Computed values

r²SCAN predicts that the (001) orthorhombic Au1 Ba1 Mg2 surface (Cmcm) (t_film = 12.6 Å) has a surface energy of 0.69 J m-2.
r²SCAN gives the (010) orthorhombic Al4 Au1 Pd1 Y2 surface (Amm2) (t_film = 4.3 Å) a surface energy of 1.49 J m-2.
HSEsol predicts that the (001) tetragonal Ca1 Ge6 Mn4 surface (I-42m) (t_film = 13.1 Å) (remark: doubtful: it includes the strain energy of another functional's geometry) has a surface energy of 0.97 J m-2.
HSE06 predicts that the (110) orthorhombic Al2 As1 Sb1 surface (Amm2) (t_film = 7.7 Å) (remark: doubtful: it includes the strain energy of another functional's geometry) has a surface energy of 0.17 J m-2.
HSE06 gives the (110) tetragonal Cd4 Mg1 O5 surface (I4/mmm) (t_film = 6.9 Å) a surface energy of 0.57 J m-2.
PET-OMAD-S (machine-learned potential) gives the (100) tetragonal Ba1 Pt1 Zn3 surface (I4mm) (t_film = 6.6 Å) a surface energy of 0.75 J m-2.
PBEsol predicts that the (11-20) rhombohedral Mg3 Rh4 Ti1 surface (R-3m) (t_film = 4.3 Å) has a surface energy of 1.78 J m-2.
r²SCAN gives the (11-20) surface of Sc4Au3In (R-3m) (12.0 Å film) a surface energy of 1.15 J m-2.
N12 gives the (110) tetragonal Ca3 Ga1 Zn2 surface (P4/mmm) (t_film = 10.2 Å) (remark: doubtful: it includes the strain energy of another functional's geometry) a surface energy of 0.76 J m-2.
PBEsol predicts that the (100) tetragonal Ir1 Pt3 surface (P4/nmm) (t_film = 8.2 Å) has a surface energy of 2.57 J m-2.
r2SCAN+D3(BJ)+SOC gives the (100) tetragonal Ag2 La1 Si2 surface (I4/mmm) (t_film = 6.4 Å) a surface energy of 1.65 J m-2.
PET-OMat-S (machine-learned potential) gives the (100) monoclinic Ga3 La1 surface (C2/m) (t_film = 10.9 Å) a surface energy of 0.73 J m-2.